Simulation summary

When V2Ga in I4/mmm is calculated with DFT-HSE06 (remark: without LO-TO splitting), the highest-frequency Γ mode without LO–TO splitting is 306 cm⁻¹.
When Fe6BSi2 in P-62m is calculated with DFT-PBEsol, the polycrystalline longitudinal sound velocity is 7.048 km s⁻¹, the transverse sound velocity vt of the polycrystalline aggregate is 3.739 km s⁻¹ and the Debye temperature from elastic wave velocities is 570.3 K.
When the hafnium titanium tin carbide HfTiSn₂C₄ in P3m1 is calculated with DFT-PBEsol (remark: without LO-TO splitting), the highest-frequency Γ mode without LO–TO splitting is 726 cm⁻¹.
When ordered Mo₀.₂₅W₀.₇₅Ge₂ in Immm is calculated with DFT-PBEsol, the density of states within about 0.4 eV of the Fermi energy is 0.269 states/eV per atom, the max. Γ phonon freq. (computed cell) is 268.8 cm⁻¹ and the mixing enthalpy with respect to I4/mmm WGe₂ and I4/mmm MoGe₂ is -1.008 meV atom⁻¹.
We ran DFT-r2SCAN on intermetallic SrYPt₂ in Amm2 and found that its density of states within about 0.2 eV of the Fermi energy is 0.436 states/eV per atom, its average band velocity magnitude at EF is 5.156 10⁵ m/s, its ħω_p (directional average) is 3.969 eV and its orientationally averaged ρλ figure of merit is 19.43 10⁻¹⁶ Ω m².
We ran GW (G0W0@r2SCAN) on Mg1 S2 Te2 Zn3 in C2 and found that its computed bandgap energy is 3.0 eV.
When intermetallic Ti₅Ta in P6̄2m is calculated with HSEsol+SOC, the density of states within about 0.2 eV of the Fermi energy is 0.949 states/eV per atom.
We ran DFT-PBEsol on InAl3P2Sb2 in C2 (remark: doubtful) and found that its εs is 13.
When ordered ZrAl₀.₅In₀.₅ in Pmmm is calculated with HISS, the computed bandgap energy is 0.0 eV.
When HfTiNS in R3m is calculated with optB88-vdW, the ρλ figure of merit for basal-plane transport is 10.18 10⁻¹⁶ Ω m² and the ρλ along the c-axis is 8.553 10⁻¹⁶ Ω m².
When LaZn4Ag2 in I4/mmm is calculated with DFT-PBEsol, the computed bandgap energy is 0.0 eV.
We ran DFT-HSE06 on Ti4N2PAs in P-6m2 and found that its volume is 12 Å^3/atom.
When CaCu4Tl in F-43m is calculated with MACE-MPA-0 (machine-learned potential), the incompressibility is 71 GPa.
We ran rVV10 on the indium gallium selenide InGaSe₃ in P2₁/m (remark: doubtful: the gap is so narrow that the bands may be inverted) and found that its hole conductivity effective mass (directional harmonic mean) is 0.570 m0.
We ran DFT-PBEsol on Hf1 N2 O1 Zr1 in I4mm (uniaxial strain ε = +1% along [110]) and found that its volume is 17 Å^3/atom.
When intermetallic AgAuSn₂ in P4/mmm is calculated with DFT (LDA), the stiffness matrix element C33 is 118.0 GPa, the stiffness matrix element C44 is 6.32 GPa, the polycrystalline Poisson's ratio ν (Hill average) is 0.478, the polycrystalline longitudinal sound velocity is 2.981 km s⁻¹, the transverse sound velocity vt of the polycrystalline aggregate is 0.616 km s⁻¹ and the Debye temperature from elastic wave velocities is 76.66 K.